compound; case; method; remark; harmonic wavenumber [cm^-1]
α-cristobalite SiO2(101) with 4.9 single silanols per nm²; gain peak (mostly the bend of OH bonded to Si) in the infrared difference spectrum (after less before, reacting groups only, field normal to the surface, 20 cm-1 line width) of the step O-HfI3* + NH3 → O-HfI2(NH2)* + HI (earlier: HfI4 binds at O-H and loses I as HI), 1.6 nm² cell; r2SCAN+rVV10; "such values missed their lab check in r2SCAN+rVV10; the product may have lower forms"; 1124